NaAgSc₂Te₃Se (P4/mmm, tetragonal) was studied in PBEsol, where its E_f equals -0.90 eV/atom. InSbSeTe₂ (R3m, rhombohedral) was studied in PBE+D3(BJ), where its E_f equals -0.23 eV/atom. Within PBE, ordered Cd₀.₅Mg₀.₂₅Zn₀.₂₅S₀.₅Se₀.₅ (Fmm2, orthorhombic) is found to have an E_f of -0.82 eV/atom. ordered Sn₀.₅Ge₀.₅SSe (Pm, monoclinic) was studied in rev-vdW-DF2, where its theoretical bandgap equals 0.20 eV. Within LDA, the ScInGaN₃(11-20) surface (P3m1, trigonal) (9.5 Å slab) (remark: doubtful: it includes the strain energy of another functional's geometry) is found to have a specific surface energy of 2.09 J/m². A neutral Y vacancy in YScInN3 (P3m1) (24-atom cell) was studied in AM05, where its theoretical max. energy gap near EF equals 1.412 eV and its theoretical HOMO-LUMO energy gap ΔEHL equals 0.000 eV. LaAl₂Ge₂ (P-3m1, trigonal) was studied in PET-OMAD-S (machine-learned potential), where its E_f equals -0.49 eV/atom. Within r2SCAN, a (11-20) slab of CuCrS₂ (copper chromium disulfide) (R3m, rhombohedral) (3.5 Å slab) is found to have a work function of 5.01 eV. Within r2SCAN, Si₃Ge₂C₇ (Cm, monoclinic) (remark: doubtful: the cell and its end members may not have kept one structure) is found to have an alloy formation enthalpy from the Cm parent compounds Si₅C₇ and Ge₅C₇ of 10.96 meV per atom. Within HSE06@PBE, the ordered GaP₀.₅As₀.₅(100) surface (C2/m, monoclinic) (6.6 Å slab) is found to have a theoretical bandgap of 2.18 eV. Experiment gives bulk GaP0.5As0.5 (alloy, F-43m) a band gap of 2.05 eV. Within LDA, TaNbN2 (P-6m2) is found to have an incompressibility of 367 GPa. the wurtzite aluminum arsenide(10-10) surface (P6₃mc, hexagonal) (7.0 Å slab) was studied in PET-MAD-S 1.6 (machine-learned potential), where its specific surface energy equals 0.73 J/m².